Relaxed structures from a DFT study of these cases:
- N on O's site with added H near the interface of amorphous SiO2 on amorphous InGaZnO4
- N on O's site near the interface of amorphous SiO2 on amorphous InGaZnO4

They can include metastable forms and reference structures, such as a clean host or a free molecule. Learned potentials proposed many of the starting structures, and made any amorphous part.

A periodic cell (Ga20In20NO149Si35Zn20, charge +4, net moment 1 μB), relaxed in HSE06:
245
Lattice="11 0 0 0 11 0 0 0 26.3236" pbc="T T T"
Si 9.321 9.962 0.064
Zn 8.735 1.935 0.157
O 7.668 9.996 0.238
O 6.688 1.818 0.261
Zn 0.595 5.735 0.34
O 4.515 10.292 0.274
O 9.92 0.439 0.423
O 1.913 2.348 0.54
O 4.621 3.659 0.521
Ga 6.164 0.087 0.613
O 1.664 7.408 0.555
O 1.82 10.254 0.608
In 5.46 5.751 0.917
O 9.696 5.773 1.116
O 6.869 7.3 1.06
O 10.025 8.91 1.079
In 0.783 0.852 1.43
Zn 2.974 3.625 1.737
O 9.178 2.932 1.777
Ga 0.935 8.702 1.823
O 1.164 4.693 1.991
In 8.803 7.415 1.959
O 6.03 10.956 2.413
Ga 10.601 3.777 2.505
O 4.343 5.542 2.623
Zn 4.455 9.632 2.553
O 2.572 8.635 2.841
Zn 7.834 2.344 2.946
O 0.562 10.406 2.93
O 10.899 7.544 3.105
O 0.517 2.189 3.215
O 3.477 0.103 3.358
O 6.147 2.962 3.426
O 3.412 2.961 3.527
Zn 0.789 5.893 3.625
Zn 3.62 7.132 3.565
O 8.157 8.504 3.65
Zn 7.332 10.248 3.66
Ga 5.406 4.6 3.806
O 6.968 5.623 3.949
O 8.48 0.858 4.006
In 4.92 1.384 3.998
Ga 2.089 10.144 4.046
O 10.225 4.656 4.073
O 5.098 8.346 4.063
In 10.508 0.706 4.449
Ga 1.99 2.444 4.505
Zn 6.767 7.423 4.745
O 2.311 6.234 4.82
In 9.901 8.241 4.861
In 8.491 4.879 5.145
O 6.141 10.992 5.12
O 1.681 0.779 5.258
O 4.729 4.878 5.521
O 10.836 9.927 5.45
O 2.544 9.178 5.6
Zn 5.032 9.445 5.718
O 1.58 3.659 5.856
O 8.684 6.848 5.868
O 4.692 2.111 6.067
Ga 1.919 7.559 6.136
In 7.685 1.04 6.163
O 7.401 3.255 6.153
Ga 2.958 4.924 6.199
O 9.842 1.577 6.32
O 0.152 7.382 6.412
Zn 10.872 3.206 6.748
Ga 5.54 3.644 6.655
O 6.162 8.01 6.72
O 8.314 9.962 6.69
O 9.481 4.612 7.116
Zn 10.042 10.53 7.113
In 2.052 10.626 7.094
O 2.996 6.571 7.306
Ga 9.883 6.483 7.45
O 4.278 10.214 7.367
Ga 4.68 0.997 7.543
O 3.595 4.009 7.779
Zn 4.822 7.148 7.771
Ga 7.531 8.71 7.788
O 6.459 1.197 7.959
Ga 8.05 3.763 8.04
O 6.309 4.468 8.144
O 2.937 1.233 8.217
O 0.385 0.006 8.301
O 8.56 7.323 8.557
O 2.148 8.923 8.571
Ga 2.395 2.912 8.658
O 0.53 3.124 8.752
O 0.208 6.02 8.759
O 8.608 2.28 8.973
Zn 10.352 1.444 9.165
In 1.988 6.94 9.344
O 7.483 9.766 9.352
Zn 4.793 4.406 9.457
O 4.951 7.877 9.519
In 4.016 9.65 9.51
Ga 6.783 0.499 9.663
Ga 10.763 4.536 9.821
O 8.866 4.752 9.882
Zn 1.01 9.865 9.976
O 4.983 0.398 10.06
O 3.567 5.816 10.196
Ga 8.156 6.481 10.223
O 3.151 3.098 10.334
O 5.965 3.195 10.572
O 10.449 10.897 10.654
In 8.849 9.59 10.918
In 8.1 2.96 11.016
O 6.582 6.203 11.004
O 2.657 10.364 10.998
O 1.321 8.085 11.063
O 7.769 0.827 11.199
O 0.783 5.074 11.246
Ga 4.891 6.835 11.234
In 3.453 1.299 11.284
O 9.283 7.465 11.346
O 10.101 2.768 11.424
Zn 2.822 4.556 11.596
N 5.489 3.044 11.823
Ga 10.727 1.143 12.072
O 1.46 1.71 12.218
O 4.579 8.516 12.198
In 0.238 6.86 12.36
O 6.551 3.121 12.626
O 7.712 9.318 12.561
O 4.221 5.816 12.745
In 2.558 9.018 12.688
Zn 0.364 3.855 12.861
Zn 7.801 0.393 13.191
Ga 6.028 8.946 13.204
O 3.679 0.852 13.273
O 9.844 10.983 13.259
Zn 8.561 7.697 13.358
O 2.216 4.442 13.496
O 10.235 5.417 13.555
O 2.085 7.13 13.576
O 10.382 8.379 13.621
O 6.045 10.7 13.767
Si 3.051 5.811 13.88
O 1.244 10.233 13.906
O 10.855 2.399 14.124
O 6.693 7.551 14.193
Si 10.669 9.862 14.162
In 1.813 1.36 14.253
Si 4.755 0.428 14.399
O 8.167 1.968 14.392
In 6.465 3.17 14.831
Si 9.562 2.437 15.106
Si 9.846 5.414 15.133
O 3.921 10.17 15.073
O 5.165 1.721 15.198
O 6.478 5.083 15.206
O 8.682 6.547 15.291
O 3.589 5.782 15.411
Si 7.026 6.539 15.438
O 9.23 3.967 15.532
O 10.147 9.999 15.678
O 0.126 5.712 16.041
O 2.258 1.786 16.111
O 9.915 1.519 16.367
Si 4.049 9.883 16.685
Si 9.573 -0.001 16.817
O 6.623 7.21 16.837
O 4.592 3.799 16.876
Si 3.7 5.169 16.914
O 7.975 10.88 16.927
O 4.231 8.342 17
O 5.446 10.588 17.013
O 2.779 10.529 17.408
Si 2.527 1.14 17.546
O 2.196 4.91 17.468
Si 0.681 5.485 17.544
O 6.425 1.948 17.624
Si 6.659 0.336 17.732
Si 5.344 7.47 17.802
Si 5.053 2.751 18.032
O 4.525 6.09 17.972
O 10.282 10.716 18.221
O 3.848 1.73 18.272
O 10.685 4.473 18.324
O 0.668 6.938 18.251
O 1.313 1.383 18.547
O 5.925 8.206 19.135
Si 10.964 0.822 19.193
O 9.956 2.077 19.33
O 6.675 10.804 19.255
O 5.417 3.527 19.384
Si 10.361 3.605 19.651
Si 1.138 7.393 19.717
O 2.644 7.989 19.671
Si 5.926 9.593 20.023
O 4.355 9.886 20.276
O 0.183 8.527 20.357
O 9.116 4.218 20.503
O 3.161 4.354 20.495
O 0.278 0.156 20.612
O 0.697 3.553 20.561
Si 4.731 4.093 20.708
O 1.14 6.104 20.684
Si 3.332 8.803 20.89
O 5.425 5.522 21.046
Si 1.709 4.663 21.103
Si 0.622 9.762 21.317
O 6.574 9.513 21.496
O 2.188 9.603 21.69
O 4.926 3.053 21.933
O 4.059 7.721 21.867
Si 8.766 3.994 22.058
O 7.513 3.025 22.339
Si 4.995 6.479 22.264
O 1.801 4.68 22.721
O 10.843 9.741 22.714
O 6.053 0.843 22.761
O 10.113 3.456 22.78
O 8.447 5.418 22.769
O 8.835 8.057 22.766
Si 6.095 2.444 22.855
O 6.343 7.048 22.934
Si 6.729 10.379 22.868
O 8.333 10.627 23.044
Si 7.911 6.842 23.236
Si 9.411 9.468 23.33
O 4.265 5.517 23.366
Si 2.85 4.947 23.895
O 6.129 9.635 24.171
Si 10.515 3.396 24.331
O 5.789 2.9 24.4
O 0.643 2.255 24.584
O 2.934 3.531 24.706
O 2.347 6.147 24.888
O 7.925 6.841 24.876
O 9.637 9.406 24.929
O 2.862 0.764 25.021
O 2.886 8.937 25.023
O 9.072 3.096 25.065
O 10.842 4.828 25.06
Si 2.133 2.222 25.234
In 6.42 8.252 25.579
In 8.756 5.122 25.741
Si 2.845 7.462 25.717
Si 3.034 10.349 25.84
Si 5.905 3.164 25.976
O 4.425 7.206 26.135
O 6.86 4.467 26.29

A periodic cell (Ga20In20O150Si35Zn20), relaxed in r2SCAN:
245
Lattice="11 0 0 0 11 0 0 0 26.3236" pbc="T T T"
Si 9.341 9.962 0.088
O 6.716 1.812 0.23
O 7.683 10.008 0.209
O 4.572 10.276 0.248
Zn 8.742 1.927 0.258
Zn 0.622 5.719 0.388
O 9.943 0.435 0.456
O 4.625 3.604 0.516
O 1.638 7.418 0.511
O 1.945 2.371 0.575
O 1.842 10.289 0.609
Ga 6.199 0.101 0.663
In 5.478 5.747 0.966
O 6.869 7.308 1.093
O 10.028 8.872 1.067
O 9.753 5.725 1.17
In 0.808 0.87 1.512
O 9.158 2.986 1.813
Zn 3.007 3.704 1.781
Ga 0.917 8.682 1.844
O 1.216 4.711 2.009
In 8.801 7.369 2.026
O 6.064 10.947 2.448
Ga 10.623 3.805 2.52
O 4.252 5.487 2.604
Zn 4.51 9.584 2.554
O 2.592 8.611 2.789
O 0.549 10.36 2.968
Zn 7.902 2.389 3.1
O 10.912 7.532 3.103
O 3.491 0.101 3.245
O 0.518 2.204 3.24
O 6.149 2.96 3.373
O 3.443 2.965 3.535
Zn 3.615 7.113 3.566
Zn 0.817 5.902 3.677
O 8.152 8.54 3.671
Zn 7.343 10.27 3.748
Ga 5.392 4.586 3.795
O 6.954 5.647 3.842
In 4.937 1.37 3.992
O 5.103 8.325 4.037
Ga 2.14 10.131 3.996
O 8.498 0.847 4.077
O 10.287 4.677 4.103
Ga 2.009 2.467 4.504
In 10.532 0.707 4.577
Zn 6.773 7.41 4.75
O 2.331 6.259 4.838
In 9.901 8.256 4.86
In 8.476 4.882 5.095
O 1.735 0.767 5.202
O 6.122 10.982 5.183
O 4.747 4.921 5.513
O 2.59 9.158 5.548
O 10.844 9.911 5.579
Zn 4.976 9.411 5.707
O 1.625 3.662 5.878
O 8.62 6.877 5.851
O 4.66 2.143 6.032
O 7.366 3.252 6.156
Ga 2.977 4.942 6.2
Ga 1.903 7.585 6.181
In 7.718 1.051 6.277
O 9.856 1.675 6.346
O 0.13 7.319 6.365
Zn 10.885 3.286 6.71
Ga 5.505 3.673 6.694
O 6.07 7.952 6.698
O 8.261 9.93 6.755
In 2.01 10.633 7.032
O 9.499 4.667 7.072
O 2.958 6.542 7.324
O 4.242 10.215 7.349
Zn 10 10.222 7.324
Ga 4.648 1.008 7.481
Ga 9.838 6.519 7.463
O 3.694 4.048 7.796
Zn 4.83 7.033 7.779
Ga 7.394 8.674 7.799
O 6.384 1.208 8.035
Ga 8.072 3.818 7.994
O 6.349 4.588 8.095
O 0.385 0.047 8.202
O 2.921 1.257 8.178
O 1.991 8.929 8.483
Ga 2.45 2.96 8.64
O 8.421 7.251 8.553
O 0.568 3.225 8.724
O 0.172 6.127 8.8
O 8.628 2.301 8.867
Zn 10.386 1.513 8.978
In 2.073 6.949 9.351
O 7.039 9.601 9.361
In 3.86 9.669 9.445
O 4.413 7.739 9.51
Zn 4.999 4.62 9.554
Ga 6.62 0.393 9.718
Ga 10.745 4.607 9.777
O 8.828 4.706 9.777
Zn 0.735 9.796 9.916
O 4.847 0.314 10.182
Ga 8.035 6.366 10.207
O 3.101 3.016 10.351
O 5.92 3.114 10.449
O 3.472 5.648 10.359
In 9.028 9.393 10.447
O 10.53 0.313 10.53
O 6.303 6.097 10.635
In 8.08 2.92 10.905
O 2.443 10.319 10.972
O 7.65 0.889 11.145
O 1.323 7.995 11.074
In 3.256 1.21 11.241
O 0.721 5.002 11.274
Ga 4.73 6.81 11.284
O 9.159 7.001 11.507
Zn 2.655 4.391 11.592
O 9.944 2.913 11.739
O 5.5 3.151 11.82
Ga 10.704 1.266 12.024
O 4.561 8.563 12.133
O 1.432 1.841 12.309
In 0.174 6.798 12.331
O 7.762 9.33 12.255
O 6.707 3.565 12.522
In 2.496 8.976 12.634
Zn 0.307 3.853 12.944
O 4.353 5.956 12.925
Zn 7.909 0.319 12.995
Ga 6.107 8.993 12.985
O 3.729 0.948 13.243
Zn 8.567 7.775 13.196
O 9.913 0.058 13.264
O 2.274 4.451 13.492
O 2.055 7.119 13.604
O 10.381 8.414 13.582
O 10.267 5.41 13.662
O 6.116 10.703 13.688
Si 3.07 5.838 13.892
O 1.288 10.236 13.958
O 6.789 7.633 14.105
Si 10.689 9.895 14.124
Si 4.849 0.49 14.314
In 1.844 1.374 14.28
O 8.222 1.931 14.333
O 10.956 2.48 14.359
In 6.59 3.261 14.637
O 5.33 1.763 15.127
Si 9.551 2.437 15.141
O 3.982 10.281 15.06
O 6.428 5.156 15.21
Si 9.806 5.405 15.198
Si 7.031 6.61 15.371
O 8.681 6.557 15.409
O 3.516 5.788 15.467
O 9.121 3.963 15.568
O 10.16 10.024 15.658
O 2.403 1.873 16.111
O 0.108 5.635 16.111
O 9.813 1.539 16.456
Si 4.043 9.935 16.648
O 6.551 7.323 16.741
Si 9.57 10.983 16.814
O 4.605 3.8 16.897
Si 3.699 5.156 16.934
O 4.145 8.382 16.979
O 7.982 10.787 16.986
O 5.44 10.58 17.08
O 2.775 10.58 17.394
Si 2.576 1.2 17.54
O 6.465 1.933 17.647
O 2.214 4.864 17.554
Si 0.694 5.431 17.588
Si 5.297 7.517 17.738
Si 6.676 0.324 17.752
Si 5.103 2.757 18.029
O 4.525 6.117 17.969
O 10.329 10.695 18.208
O 3.888 1.746 18.329
O 0.682 6.903 18.275
O 10.699 4.43 18.388
O 1.315 1.456 18.491
O 5.896 8.23 19.087
Si 0.017 0.806 19.164
O 6.678 10.825 19.295
O 9.977 2.025 19.402
O 5.486 3.553 19.374
Si 10.39 3.556 19.71
Si 1.163 7.358 19.734
O 2.675 7.948 19.699
Si 5.925 9.588 20.014
O 4.354 9.877 20.312
O 0.207 8.498 20.37
O 3.207 4.372 20.465
O 0.425 0.125 20.555
O 0.748 3.502 20.594
O 9.151 4.186 20.554
Si 4.779 4.098 20.695
O 1.147 6.067 20.701
Si 3.366 8.76 20.924
Si 1.756 4.634 21.108
O 5.485 5.515 21.061
Si 0.662 9.739 21.319
O 6.599 9.456 21.472
O 2.21 9.529 21.741
O 4.941 3.033 21.902
O 4.109 7.685 21.89
Si 8.794 3.977 22.116
Si 5.059 6.451 22.303
O 7.522 3.021 22.366
O 6.062 0.814 22.676
O 1.864 4.647 22.715
O 10.841 9.785 22.683
Si 6.095 2.414 22.848
O 10.139 3.418 22.821
O 8.494 5.417 22.796
O 8.881 8.052 22.786
Si 6.736 10.349 22.84
O 6.402 7.025 22.964
O 8.339 10.622 23.007
Si 7.968 6.837 23.308
Si 9.427 9.482 23.342
O 4.324 5.47 23.378
Si 2.882 4.954 23.914
O 6.13 9.602 24.12
O 5.753 2.833 24.381
Si 10.547 3.362 24.385
O 0.695 2.232 24.59
O 2.951 3.557 24.738
O 2.353 6.213 24.798
O 7.997 6.856 24.932
O 9.682 9.457 24.926
O 2.927 0.792 25.032
O 2.899 8.967 25.017
O 9.108 3.045 25.108
O 10.892 4.805 25.076
Si 2.172 2.234 25.288
In 6.393 8.285 25.636
Si 2.842 7.484 25.707
In 8.778 5.086 25.821
Si 3.066 10.37 25.863
Si 5.902 3.141 25.964
O 4.408 7.192 26.132
O 6.835 4.475 26.191

A periodic cell (Ga20In20O150Si35Zn20), relaxed in r2SCAN:
245
Lattice="11 0 0 0 11 0 0 0 26.3236" pbc="T T T"
Si 9.351 10.037 0.103
O 7.689 10.064 0.216
O 6.73 1.865 0.284
O 4.577 10.309 0.303
Zn 8.76 2.022 0.379
O 9.944 0.499 0.529
Zn 0.558 5.744 0.5
O 1.62 7.422 0.542
O 4.618 3.628 0.556
Ga 6.217 0.153 0.707
O 1.908 2.422 0.659
O 1.829 10.322 0.696
In 5.481 5.804 1.018
O 6.831 7.403 1.117
O 10.037 8.936 1.077
O 9.678 5.836 1.178
In 0.806 0.88 1.632
Zn 2.98 3.773 1.824
Ga 0.897 8.687 1.882
O 9.217 3.02 1.961
In 8.769 7.472 2.039
O 1.164 4.762 2.13
Zn 4.484 9.62 2.548
O 6.064 10.984 2.491
O 4.192 5.505 2.6
Ga 10.702 3.751 2.712
O 2.574 8.634 2.802
O 10.859 7.569 3.134
O 0.509 10.35 3.117
O 3.439 0.15 3.232
Zn 7.968 2.447 3.275
O 0.568 2.17 3.374
O 6.178 2.972 3.423
O 3.479 2.987 3.543
Zn 3.59 7.142 3.614
O 8.167 8.632 3.688
Ga 5.329 4.572 3.779
O 6.854 5.721 3.764
Zn 0.756 5.993 3.845
Zn 7.296 10.313 3.846
In 4.954 1.362 3.971
O 5.075 8.377 4.019
Ga 2.169 10.118 4.044
O 8.513 0.851 4.225
O 10.323 4.604 4.334
Ga 2.121 2.405 4.584
Zn 6.736 7.483 4.732
In 10.558 0.642 4.775
O 2.338 6.338 4.88
In 9.905 8.367 4.909
In 8.343 4.975 5.057
O 1.742 0.735 5.296
O 6.036 10.972 5.255
O 4.734 4.917 5.507
O 2.613 9.167 5.585
O 8.557 6.97 5.799
Zn 4.845 9.351 5.783
O 1.682 3.671 5.87
O 4.535 2.115 5.988
O 10.816 9.904 5.951
Ga 2.958 5.017 6.146
O 7.256 3.3 6.234
Zn 10.778 3.649 6.221
O 0.123 7.116 6.175
In 7.684 1.08 6.333
O 9.889 1.888 6.355
Ga 1.86 7.676 6.421
Ga 5.399 3.636 6.699
O 6.01 7.93 6.686
O 8.239 10.044 6.83
O 9.38 4.767 7.078
In 1.9 10.599 7.141
O 3.031 6.488 7.338
Ga 4.567 0.938 7.409
Ga 9.811 6.588 7.419
O 4.182 10.145 7.496
Ga 7.323 8.724 7.747
O 3.66 3.974 7.761
Zn 5.083 6.66 7.822
Zn 9.941 9.924 7.822
O 6.268 1.309 8.006
Ga 7.947 3.957 7.999
O 6.173 4.781 8.099
O 2.875 1.228 8.169
O 1.66 8.692 8.162
Zn 10.292 1.74 8.332
O 0.333 0.157 8.45
Ga 2.329 2.918 8.53
O 8.322 7.239 8.485
O 0.525 3.316 8.612
O 8.513 2.372 8.782
O 0.172 6.215 8.753
O 6.678 9.636 9.249
In 2.203 6.904 9.319
O 4.392 7.564 9.443
Zn 4.704 4.283 9.509
In 4.481 9.566 9.604
Ga 6.688 0.528 9.656
Ga 10.751 4.675 9.654
O 8.828 4.738 9.806
Zn 1 9.685 9.844
O 3.082 2.988 10.249
Ga 8.108 6.444 10.199
O 5.006 0.423 10.345
O 6.013 3.141 10.419
O 3.503 5.544 10.429
In 8.999 9.411 10.361
O 2.701 10.164 10.759
In 8.167 2.905 10.874
O 7.883 0.809 11.018
O 6.53 6.386 10.992
O 1.44 7.908 11.018
In 3.237 1.143 11.125
O 10.743 10.355 11.107
O 0.649 4.947 11.232
Ga 4.783 6.689 11.309
O 9.353 7.224 11.324
O 10.047 2.624 11.571
Zn 2.558 4.288 11.565
O 5.586 3.185 11.792
Ga 10.729 0.957 11.905
O 4.614 8.534 12.036
O 1.423 1.662 12.169
O 7.799 9.332 12.16
In 0.251 6.783 12.323
O 6.81 3.517 12.493
In 2.542 8.964 12.562
Zn 0.171 3.765 12.803
Ga 6.16 8.943 12.908
Zn 7.941 0.308 12.962
O 4.396 5.945 12.979
Zn 8.626 7.78 13.085
O 3.726 0.926 13.159
O 9.902 0.091 13.439
O 2.254 4.428 13.442
O 10.22 5.383 13.594
O 2.081 7.101 13.564
O 10.41 8.368 13.591
O 6.132 10.683 13.57
Si 3.071 5.797 13.872
O 1.317 10.193 13.908
O 6.899 7.644 14.064
Si 10.718 9.848 14.141
Si 4.867 0.472 14.213
In 1.844 1.358 14.187
O 8.239 1.938 14.27
O 0 2.514 14.295
In 6.624 3.262 14.629
O 5.354 1.744 15.028
O 4.027 10.251 14.974
Si 9.592 2.393 15.07
O 6.442 5.165 15.159
Si 9.825 5.36 15.164
Si 7.08 6.606 15.339
O 8.718 6.508 15.443
O 9.147 3.913 15.532
O 3.471 5.743 15.456
O 10.242 9.916 15.705
O 2.406 1.857 16.026
O 0.141 5.568 16.069
O 9.88 1.469 16.36
Si 4.06 9.922 16.567
O 6.56 7.326 16.691
Si 9.6 10.933 16.78
O 4.615 3.791 16.883
Si 3.695 5.138 16.926
O 4.157 8.373 16.924
O 7.997 10.788 16.92
O 5.451 10.571 17.016
O 2.779 10.564 17.295
Si 2.568 1.18 17.456
O 6.461 1.921 17.601
O 2.22 4.847 17.573
Si 0.695 5.407 17.569
Si 6.686 0.309 17.692
Si 5.308 7.514 17.692
O 4.536 6.114 17.933
Si 5.094 2.73 18.007
O 0.668 6.888 18.243
O 10.295 10.69 18.215
O 3.873 1.717 18.264
O 1.303 1.431 18.409
O 10.695 4.431 18.399
O 5.899 8.228 19.048
Si 0.02 0.805 19.134
O 6.682 10.813 19.237
O 9.991 2.029 19.392
O 5.461 3.492 19.378
Si 10.391 3.557 19.725
Si 1.152 7.35 19.701
O 2.662 7.947 19.655
Si 5.923 9.589 19.975
O 0.2 8.491 20.348
O 4.349 9.867 20.271
O 0.459 0.124 20.518
O 3.2 4.346 20.473
O 0.743 3.499 20.618
O 9.16 4.177 20.592
Si 4.771 4.068 20.697
O 1.153 6.064 20.677
Si 3.36 8.749 20.883
O 5.477 5.489 21.042
Si 1.755 4.636 21.116
Si 0.663 9.736 21.29
O 6.59 9.495 21.443
O 2.209 9.51 21.715
O 4.103 7.669 21.843
O 4.941 3.038 21.931
Si 8.802 3.998 22.159
Si 5.054 6.442 22.273
O 7.522 3.054 22.415
O 6.062 0.838 22.707
O 1.867 4.672 22.724
O 10.836 9.806 22.654
O 8.512 5.447 22.833
O 8.889 8.08 22.825
Si 6.73 10.365 22.825
Si 6.095 2.436 22.889
O 10.135 3.445 22.889
O 6.405 7.041 22.894
O 8.332 10.641 22.996
Si 7.95 6.871 23.308
Si 9.435 9.524 23.348
O 4.327 5.484 23.378
Si 2.877 4.993 23.929
O 6.119 9.6 24.095
O 5.752 2.857 24.424
Si 10.536 3.404 24.456
O 0.679 2.272 24.667
O 2.919 3.614 24.795
O 2.356 6.277 24.777
O 7.924 6.902 24.934
O 9.707 9.559 24.933
O 2.914 0.845 25.131
O 10.885 4.852 25.139
O 2.876 9.019 25.088
O 9.096 3.097 25.187
Si 2.152 2.29 25.371
Si 2.823 7.513 25.736
In 6.356 8.341 25.651
In 8.755 5.16 25.826
Si 3.051 10.414 25.94
Si 5.898 3.182 26.007
O 6.821 4.527 26.235
O 4.393 7.225 26.159
